PBEsol+D3 predicts that Br1 Cd1 Cl1 O2 Sr2 in I4mm, tetragonal has a CBM effective mass of 0.31 mₑ.
WC gives As1 Ca4 Cl1 Se2 in I4/mmm, tetragonal (remark: doubtful) a CBM effective mass of 0.41 mₑ.
vdW-DF3-opt2 gives Cl6 Ir1 Na1 Rb2 in Fm-3m, cubic a CBM effective mass of 0.63 mₑ.
r2SCAN+D3(BJ) predicts that At4 Cd1 Mg1 in I4_1/a, tetragonal has a CBM effective mass of 0.20 mₑ.
r²SCAN gives Cl4 Fr2 Sn1 in I4/mmm, tetragonal a CBM effective mass of 0.28 mₑ.
r²SCAN gives Be1 C1 N2 in I-4m2, tetragonal a CBM effective mass of 0.74 mₑ.
vdW-DF2 predicts that O4 Si1 Zn2 in Pbam, orthorhombic has a CBM effective mass of 0.25 mₑ.
HISS predicts that As1 K1 S2 in P-3m1, trigonal has a CBM effective mass of 0.23 mₑ.